Within GGA-PBEsol, SnGeSi10 [Cm] (remark: doubtful: the gap is so narrow that the bands may be inverted) is found to have a hole mass (harmonic mean over directions) of 0.193 m_e.
Within GGA-PBEsol, Al2InN3 [No. 9] (+1.5% biaxial strain in the (010) plane) is found to have a hole mass (harmonic mean over directions) of 0.660 m_e, an energy relative to the unstrained cell of 5.274 meV/atom and a mean in-plane stress, positive in tension of 4.805 GPa.
MoSe8W3 [No. 44] (+1% biaxial strain in the (001) plane, other dimensions held) was studied in LDA, where its hole mass (harmonic mean over directions) equals 0.847 m_e.
Within GGA-PBE, HfO6PbSrTi [No. 82] (-2% biaxial strain in the (100) plane) (remark: doubtful) is found to have a hole mass (harmonic mean over directions) of 1.209 m_e.
W3MoS8 [Imm2] (-3% uniaxial strain along [100]) was studied in optB88-vdW, where its hole mass (harmonic mean over directions) equals 0.763 m_e, its energy relative to the unstrained cell equals 12.48 meV/atom and its uniaxial stress, positive in tension equals -7.518 GPa.
Within r²SCAN, HfO8Sn3 [No. 47] (at 4.5 GPa) is found to have a hole mass (harmonic mean over directions) of 0.946 m_e.
An ultrathin sheet of As2S2Se (+2% biaxial strain in its plane) was studied in BLYP (remark: doubtful), where its hole mass (harmonic mean over directions) equals 1.508 m_e.
Within LDA, C3HfN6Sr [No. 146] (remark: doubtful) is found to have a hole mass (harmonic mean over directions) of 1.832 m_e.
PZT 50/50 [No. 123] (at 3 GPa) was studied in mBJ, where its hole mass (harmonic mean over directions) equals 0.552 m_e.
fergusonite YNbO4 [C2/c] (+1.5% uniaxial strain along [001]) was studied in GGA-PBEsol, where its hole mass (harmonic mean over directions) equals 1.738 m_e, its energy relative to the unstrained cell equals 1.852 meV/atom and its uniaxial stress, positive in tension equals 3.258 GPa.
HfO4Zr [No. 115] (at 6 GPa) was studied in r²SCAN (remark: doubtful), where its hole mass (harmonic mean over directions) equals 1.198 m_e.
Within GGA-PBE, LaYAl2O6 [P4/mmm] (remark: doubtful) is found to have a hole mass (harmonic mean over directions) of 0.862 m_e.
titanium orthosilicate [No. 3] (at 5 GPa) was studied in GGA-PBEsol (remark: doubtful), where its hole mass (harmonic mean over directions) equals 3.021 m_e.
Ge5N8Si [No. 6] was studied in mBJ (remark: doubtful), where its hole mass (harmonic mean over directions) equals 6.364 m_e.
Within GGA-PBE, LuNaSSe [No. 109] is found to have a hole mass (harmonic mean over directions) of 0.528 m_e.
RbKMnF4 [I4mm] was studied in r²SCAN, where its hole mass (harmonic mean over directions) equals 1.232 m_e and its largest spin moment on one atom equals 4.611 μB.
AlGa5N6 [No. 157] was studied in vdW-DF-cx, where its hole mass (harmonic mean over directions) equals 0.438 m_e.
Within GGA-PBE, CaHf2O6Pb [No. 121] is found to have a hole mass (harmonic mean over directions) of 1.428 m_e.
Within r2SCAN+rVV10, Ge3O9Sn2Zr [No. 65] (remark: doubtful) is found to have a hole mass (harmonic mean over directions) of 0.637 m_e.
Cr3O12W [No. 6] was studied in WC, where its hole mass (harmonic mean over directions) equals 2.338 m_e.
Within LDA, Ge3O8Zr [No. 12] (at 6 GPa) is found to have a hole mass (harmonic mean over directions) of 1.461 m_e.
Within PBE+D3(BJ), Cs2Li2Se3Te [No. 156] (at 0.5 GPa) (remark: doubtful) is found to have a hole mass (harmonic mean over directions) of 1.627 m_e.
Within vdW-DF2, Pb3Si3N8 [P-6] (remark: doubtful: the gap is so narrow that the bands may be inverted) is found to have a hole mass (harmonic mean over directions) of 1.597 m_e.
Within r²SCAN, chromium tantalate [No. 31] is found to have a hole mass (harmonic mean over directions) of 2.582 m_e and a largest spin moment on one atom of 2.341 μB.
CdPbSeTe [No. 156] was studied in r²SCAN, where its hole mass (harmonic mean over directions) equals 0.519 m_e.
SrGa2Se4 [Cccm] (-1.2% biaxial strain in the (010) plane) was studied in r²SCAN (remark: doubtful), where its hole mass (harmonic mean over directions) equals 0.724 m_e.
HfO5W [No. 26] was studied in revTPSS (remark: doubtful), where its hole mass (harmonic mean over directions) equals 2.860 m_e.
Mo3S8W [No. 44] (+2.4% biaxial strain in the (010) plane) was studied in PBE+D3(BJ), where its hole mass (harmonic mean over directions) equals 0.611 m_e, its energy relative to the unstrained cell equals 16.91 meV/atom and its mean in-plane stress, positive in tension equals 6.404 GPa.
Within PBE+D4, AlB3N4 [Imm2] (remark: doubtful) is found to have a hole mass (harmonic mean over directions) of 1.125 m_e.
Within WC, Ga3AlP4 [P3m1] (-1% uniaxial strain along [0001]) is found to have a hole mass (harmonic mean over directions) of 0.294 m_e.
PbAl2ZrO6 [I-42m] was studied in GGA-PBE, where its hole mass (harmonic mean over directions) equals 0.798 m_e.
AlBN2 [No. 156] (-2% biaxial strain in the (0001) plane) was studied in GGA-PBE, where its hole mass (harmonic mean over directions) equals 0.865 m_e.